{"compound": "amorphous phase of In-Ga-Zn-O with 3:1:1 cation stoichiometry", "system": "Ga atom (with a share of the trapped electrons; neighbours O at 1.87, 1.91 and 1.95 Å; nearest metal In at 2.63 Å; 1.64 Å from the defect) at an O vacancy holding one H (charge -1; as H on metal; the missing O was bonded to 2 In and 2 Zn; nearest metals Ga at 1.6 Å, In at 1.6 Å, Zn at 2.1 Å, Ga at 3.2 Å and Zn at 3.4 Å)", "method": "LAK ΔSCF on r2SCAN geometries", "remark": "not checked against measurements; a learned potential made the glass; it may ionize in a larger cell; metals trap two of the electrons, and in HSE06 such forms are almost never as stable as charge +1; without the cell's charged background, about 0.2 eV higher per unit of positive charge", "ΔE_B(Ga 2p) with respect to the pristine-film Ga average [eV]": -0.44}
{"compound": "wurtzite gallium nitride", "space_group": "P6₃mc, hexagonal", "system": "hydrogen on the nitrogen site, charge q = 0, off-site relaxation of H, quasi-interstitial beside the vacant site", "method": "DFT-r2SCAN", "H–Ga distance (4th nearest Ga among the neighbors of H and of its original site) [Å]": 2.74, "H–Ga stretching force constant for the 4th nearest Ga among the neighbors of H and of its initial site [eV/Å²]": 0.5}
{"compound": "Si(100)-(2×1) slab fully H-capped at the dimers, one H per dimer atom", "system": "etch step (*Si)2SiCl2 + HCl(g) → (*Si)SiCl3 + *SiH (HCl breaking the Si-Si back bond; once the site has reacted with 1 HCl), periodic surface cell, 1.18 nm² in area", "method": "HSE06-D3(BJ)//r2SCAN+rVV10", "remark": "not checked against measurements; other bonds change too", "energy of reaction, separated reactants to product [eV]": 1.04}
{"compound": "the reaction MoO2Cl* → MoO2* + Cl* on Mo(111)", "method": "rev-vdW-DF2", "Mo-Cl separation at the saddle point for the dissociating bond [Å]": 3.59, "rigid-slab imaginary frequency at the first-order saddle point, given as a positive number [cm-1]": 48, "net Bader charge of the adsorbate at the transition state [e]": -1.99, "ZPE correction to E_a,fwd [eV]": -0.02}
{"compound": "rutile TiO₂ supercell (8 formula units) with 1 Si substituting for Ti", "system": "commensurately strained (110) thin film on MoO₂, film space group Cm, ideal rutile frame with b ≥ a", "method": "r2SCAN+rVV10", "remark": "not checked against measurements; for one orientation of the dopants; the cell is polar, so this may be a frozen ferroelectric's response; undoped rutile TiO2 comes out much too soft; includes local shifts around the defects", "polarization P from ionic displacements and formal charges [μC cm⁻²]": 3.1}
{"compound": "Ge in place of one Rh atom 0.7 Å below the stepped Rh(211) surface", "method": "rev-vdW-DF2", "remark": "this method missed its lab check on pure metals", "substitution energy of Ge for Rh relative to bulk Ge and bulk Rh [eV]": -1.78, "ΔE_seg (this site minus the equivalent site at 4.5 Å depth) [eV]": -1.25}
{"compound": "cyclo[CH2CH2CHCHCH] adsorbed on Al-terminated θ-CuAl2(001)", "method": "RPBE//rev-vdW-DF2", "remark": "the same calculation in rev-vdW-DF2 missed its lab check", "E_form using CH₄ gas and H₂ gas as references [eV]": 5.47}
{"compound": "Ni(CH3N(CH3)CHCH(CH3)O)(dmap) adsorbed on Si-terminated NiSi2(111)", "system": "dmap: 1-dimethylamino-2-propoxide", "method": "optB88-vdW//rev-vdW-DF2", "remark": "the same calculation in rev-vdW-DF2 missed its lab check", "E_form (ref. Ni(s), CH₄(g), H₂O(g), NH₃(g), H₂(g)) [eV]": 6.64}
{"compound": "amorphous In-Zn oxide (In:Zn = 1:1)", "system": "10 O atoms (those within 4 Å of the defect) at interstitial H (charge -1; as H on metal; nearest metals Zn at 1.6 Å, In at 2.1 Å, In at 2.3 Å, Zn at 2.6 Å and Zn at 3.1 Å)", "method": "DFT-r2SCAN", "remark": "not checked against measurements; a learned potential made the glass; usually not the lowest form at this charge; includes a lasting rearrangement of the glass; without the cell's charged background, about 0.2 eV higher per unit of positive charge", "average defect-induced change in the initial-state O 1s binding energy of the same atoms [eV]": 0.01}
{"compound": "dissociative electron capture by gaseous RhClBr₂ to give RhClBr⁻ and atomic bromine", "method": "r2SCAN-D4//ωB97X-D3(BJ)", "remark": "not checked against measurements; a ground state's spin is unsure", "thermochemical reaction threshold ΔE(0 K) [eV]": -1.27}
{"compound": "amorphous In-Ga-Zn oxide (In:Ga:Zn = 5:1:3)", "system": "In atom (bonded to 6 O at 2.06 to 2.61 Å), defect-free, quenched sample 3", "method": "r2SCAN with semicore states", "remark": "such values missed their lab check, which had only other elements; a learned potential made the glass", "QCC C_Q for In-115 [MHz]": -289}
{"compound": "bare CoSi2(111), ending in a Si-Co-Si trilayer", "system": "surface Co atom (bonded to H and 7 Si; 0.6 Å below the adsorbate-free surface's top heavy atom) beside reacted SiH2(NEt2)2 (split into C8H21N2Si (on Co and Si) and H (on Co)), coverage 0.91 per nm²", "method": "r2SCAN on r2SCAN+rVV10 geometries", "remark": "other products may be lower", "ground-state q_Bader(Co) [e]": -0.94, "Co Bader charge (core-hole state, incl. hole charge) [e]": -0.70}
{"compound": "Al on Ti's site in amorphous Ti42Si8N50", "system": "mean over sites", "method": "DFT-r2SCAN", "remark": "a learned potential made the glass", "q_Bader(Al) [e]": 2.43, "V_B(Al) [Å3]": 4.3, "atomic magnetic moment of Al [Bohr magnetons]": 0.0, "distance between Al and the closest atom [Å]": 1.87}
{"compound": "Al2O3", "space_group": "R-3c", "system": "corundum-type structure, in shear on (01-12) along [01-1-1], other stresses relaxed", "method": "DFT-PBEsol", "true stress in shear at 21% strain [GPa]": 31.7, "true stress in shear at 24.5% strain [GPa]": 35.0, "true stress in shear at 25.8% strain [GPa]": 35.6, "true stress in shear at 28% strain [GPa]": 34.6}
{"compound": "aqueous Si-O scission with the H₃PO₄/H₃O⁺ pair as the etchant (Si(OH)₃-OSi(OH)₃ cluster for SiO₂)", "system": "3 additional explicit water molecules, 1 M preassociated etchant, associative pathway", "method": "ωB97M-V/C-PCM//B3LYP-D4", "remark": "this method missed its lab check; the change with temperature is unreliable", "log₁₀(k_TST/s⁻¹) per bond (80 °C, [preassociated etchant] = 1 M)": 1.3, "log₁₀(k_TST/s⁻¹) per bond (160 °C, [preassociated etchant] = 1 M)": 1.2}
{"compound": "SiO₂/4H-SiC (polar faces)", "system": "Si atom (bonded to 4 C at 1.81 to 1.94 Å; bonded to the added C; 3.3 Å into the 4H-SiC from the interface at the Si face (0001) of 4H-SiC) at interstitial C (charge 0; spin moment 2 μB; 4.2 Å into the 4H-SiC from the interface at the Si face (0001) of 4H-SiC) in a stack", "method": "r2SCAN ΔSCF on HSE06 geometries", "remark": "atoms' shifts narrowly missed their lab check; one small model of the interface; the mean of any spin-split line; the frozen core made Si's shifts 12% too large in test molecules", "Si 2p CLS vs. the same atom with the defect absent [eV]": -0.25}